First-principles data

Formula  System  Theory  Remark  Core-electron binding energy shift ΔCEBE of Zn 2p from the Zn mean in the defect-free film [eV]
amorphous InGaZnO4 generated with a cooling rate of 3 K/ps  Zn atom (with a share of the trapped electrons; neighbours O at 1.98, 2.06 and 2.13 Å; nearest metal Ga at 2.44 Å; 1.72 Å from the defect) at an O vacancy holding one H (charge -1; as H on metal; the missing O was bonded to 2 Ga and 2 Zn; nearest metals Ga at 1.6 Å, Zn at 1.7 Å, Zn at 2.0 Å, Ga at 2.5 Å and Zn at 3.4 Å)  LAK ΔSCF on r2SCAN geometries  not checked against measurements; a learned potential made the glass; it may ionize in a larger cell; metals trap two of the electrons, and in HSE06 such forms are almost never as stable as charge +1; without the cell's charged background, about 0.2 eV higher per unit of positive charge  -0.15
amorphous oxide of Ga and Zn in the atomic ratio 1:1  Zn atom (with a share of the trapped electrons; neighbours O at 1.91 and 1.99 Å; nearest metal Ga at 2.35 Å; 4.66 Å from the defect) at interstitial H (charge -1; as a hydroxyl; nearest metals Ga at 2.5 Å, Zn at 2.6 Å, Zn at 2.7 Å, Ga at 2.7 Å and Ga at 3.6 Å)  HSE06 ΔSCF on r2SCAN geometries  not checked against measurements; a learned potential made the glass; metals trap two of the electrons; includes a lasting rearrangement of the glass; without the cell's charged background, about 0.2 eV higher per unit of positive charge  0.06
amorphous In-Zn oxide (In:Zn = 1:1)  Zn atom (with a share of the trapped electrons; neighbours O at 1.91, 2.00 and 2.09 Å; nearest metal In at 2.51 Å; 3.61 Å from the defect) at interstitial H (charge -1; as a hydroxyl; nearest metals Zn at 2.5 Å, In at 2.6 Å, In at 2.8 Å, Zn at 2.8 Å and In at 3.5 Å)  HSE06 ΔSCF on r2SCAN geometries  not checked against measurements; a learned potential made the glass; it may ionize in a larger cell; metals trap two of the electrons, and in HSE06 such forms are almost never as stable as charge +1; includes a lasting rearrangement of the glass; without the cell's charged background, about 0.2 eV higher per unit of positive charge  -0.11
amorphous In-Ga-Zn oxide (In:Ga:Zn = 2:1:1)  Zn atom (with a share of the trapped electrons; neighbours O at 1.94, 1.95 and 2.20 Å; nearest metal In at 2.61 Å; 4.12 Å from the defect) at interstitial H (charge -1; as a hydroxyl; nearest metals Ga at 2.4 Å, In at 2.5 Å, Ga at 2.7 Å, Zn at 2.7 Å and In at 2.7 Å)  LAK ΔSCF on r2SCAN geometries  not checked against measurements; a learned potential made the glass; metals trap two of the electrons, and in HSE06 such forms are almost never as stable as charge +1; includes a lasting rearrangement of the glass; without the cell's charged background, about 0.2 eV higher per unit of positive charge  0.08